We ran PBE on V_S^{0} (site 4 of 5) in zinc(II) sulfide (Cm) (zinc-rich, 30 atoms/cell) and found that its energy of formation is 2.0 eV.